{"formula": "amorphous Ga2O3", "case": "O atom (bonded to 3 Ga; 3.99 Å from the defect) at an O vacancy (charge 0; the missing O was bonded to 3 Ga; nearest metals Ga at 1.6 Å, Ga at 1.6 Å, Ga at 1.9 Å, Ga at 3.4 Å and Ga at 3.5 Å)", "xc": "r2SCAN", "remark": "such values missed their lab check; a learned potential made the glass; the sign means little, as η is near 1", "¹⁷O quadrupole coupling constant (C_Q) [MHz]": 2.72, "EFG asymmetry parameter η": 0.94}
{"formula": "a-InGaZnO4 at a low density of 5.24 g/cm³", "case": "O atom (bonded to 2 Ga and 1 Zn; 2.91 Å from the defect) at an O vacancy (charge 0; the missing O was bonded to 2 Ga and 1 Zn; nearest metals Ga at 1.5 Å, Ga at 1.6 Å, Zn at 1.9 Å, Zn at 3.1 Å and Ga at 3.7 Å)", "xc": "LAK on r2SCAN geometries", "remark": "such values missed their lab check; a learned potential made the glass", "¹⁷O quadrupole coupling constant (C_Q) [MHz]": 5.09}
{"formula": "a-InGaZnO (In:Ga:Zn = 1:1:4)", "case": "O atom (bonded to 1 In, 1 Ga and 1 Zn; 1.95 Å from the defect) at interstitial H (charge -1; as a hydroxyl; nearest metals Zn at 2.4 Å, Zn at 2.5 Å, Ga at 2.5 Å, Ga at 2.8 Å and In at 3.2 Å)", "xc": "HSE06 on r2SCAN geometries", "remark": "such values missed their lab check; a learned potential made the glass; it may ionize in a larger cell; metals trap two of the electrons, and in HSE06 such forms are almost never as stable as charge +1; includes a lasting rearrangement of the glass", "¹⁷O quadrupole coupling constant (C_Q) [MHz]": 5.32}
{"formula": "amorphous In-Ga-Zn oxide (In:Ga:Zn = 2:1:1)", "case": "O atom (bonded to 2 In and 1 Ga at 1.93 to 2.07 Å), defect-free, quenched sample 1", "xc": "HSE06 on r2SCAN geometries", "remark": "such values missed their lab check; a learned potential made the glass", "¹⁷O quadrupole coupling constant (C_Q) [MHz]": 5.12}
{"formula": "a-InGaZnO (In:Ga:Zn = 2:1:3)", "case": "O atom (bonded to 2 In and 2 Zn at 1.97 to 2.22 Å), defect-free, melt-quenched sample 1", "xc": "LAK on r2SCAN geometries", "remark": "such values missed their lab check; a learned potential made the glass", "¹⁷O quadrupole coupling constant (C_Q) [MHz]": -2.34}
{"formula": "a-InGaZnO (In:Ga:Zn = 1:1:2)", "case": "O atom (bonded to 2 Ga and 1 Zn; 2.60 Å from the defect) at an O vacancy holding one H (charge +1; as H on metal; the missing O was bonded to 2 Ga and 1 Zn; nearest metals Ga at 1.8 Å, Ga at 2.1 Å, Ga at 3.2 Å, Zn at 3.4 Å and Zn at 3.4 Å)", "xc": "LAK on r2SCAN geometries", "remark": "such values missed their lab check; a learned potential made the glass; includes a lasting rearrangement of the glass", "¹⁷O quadrupole coupling constant (C_Q) [MHz]": 4.69}
{"formula": "a-InGaZnO (In:Ga:Zn = 1:2:1)", "case": "O atom (bonded to 1 In, 2 Ga and 1 Zn; to 2 Ga and 1 Zn without the defect; 3.51 Å from the defect) at an O vacancy (charge 0; the missing O was bonded to 3 Ga; nearest metals Ga at 1.6 Å, Ga at 1.8 Å, Ga at 2.4 Å, Zn at 2.7 Å and Ga at 3.5 Å)", "xc": "r2SCAN", "remark": "such values missed their lab check; a learned potential made the glass", "¹⁷O quadrupole coupling constant (C_Q) [MHz]": 1.41, "EFG asymmetry parameter η": 0.37}
{"formula": "amorphous In-Ga-Zn oxide (In:Ga:Zn = 4:1:1)", "case": "O atom (bonded to 3 In and 1 Zn; 3.10 Å from the defect) at interstitial H (charge -1; as H on metal; nearest metals In at 1.9 Å, In at 2.2 Å, In at 2.5 Å, In at 2.6 Å and Zn at 3.2 Å)", "xc": "r2SCAN", "remark": "such values missed their lab check; a learned potential made the glass; usually not the lowest form at this charge; includes a lasting rearrangement of the glass; the sign means little, as η is near 1", "¹⁷O quadrupole coupling constant (C_Q) [MHz]": 1.83, "EFG asymmetry parameter η": 0.93}
{"formula": "amorphous In-Ga-Zn oxide (In:Ga:Zn = 4:2:3)", "case": "O atom (bonded to 3 In and 1 Ga; 2.76 Å from the defect) at an O vacancy holding one H (charge -1; as H on metal; the missing O was bonded to 3 In and 1 Zn; nearest metals In at 1.9 Å, In at 2.2 Å, In at 2.2 Å, In at 2.4 Å and Zn at 2.9 Å)", "xc": "LAK on r2SCAN geometries", "remark": "such values missed their lab check; a learned potential made the glass; it may ionize in a larger cell; metals trap two of the electrons, and in HSE06 such forms are almost never as stable as charge +1", "¹⁷O quadrupole coupling constant (C_Q) [MHz]": 1.84}